Al2InP3 [Cc, no. 9]; r²SCAN+D3(BJ)-ATM; mean electronic relative permittivity 8.012; long-wavelength refractive index (mean over directions) 2.831